Lu4O9Sr3 (R3, rhombohedral) was studied in BLYP, where its computed bandgap equals 3.6 eV.
Within optPBE-vdW, AsGe5Nb3 (C2, monoclinic) is found to have a computed bandgap of 0.0 eV.